DFT results

Calculations on the (0 0 1) face of thenardite (sodium sulfate) (6.2 Å thick film) with WC yield an EA of 1.9 eV.
Calculations on a rhombohedral NaBiTe2(11-20) slab (space group R-3m, No. 166) (6.8 Å thick film) with HSE06@PBE yield an EA of 3.9 eV.
Calculations on a Nowotny–Juza LiCdAs(1 1 0) slab (4.5 Å thick film) with PBE yield an EA of 3.3 eV.
Calculations on a (110) film of TiSnS4 (about 8 Å thick (on the ordered crystal's own axes), with Se for the outermost S) with PBEsol yield an EA of 5.5 eV.
Calculations on a trigonal InAl2BP4(11-20) slab (space group P3m1, No. 156) (3.8 Å thick film) with LDA yield an EA of 4.1 eV.
With HSE06, we obtain for a sheet of Zr2SnPtS8 (space group C2/m) (1 layer) an EA of 5.2 eV.
Calculations on a trigonal BaMg2P2(11-20) slab (space group P-3m1, No. 164) (8.8 Å thick film) with PBE0@PBE yield an EA of 2.0 eV.
Calculations on a trigonal SnSi5(11-20) slab (space group P3m1, No. 156) (film thickness: 6.0 Å, termination: H) with PBE yield an EA of 3.4 eV.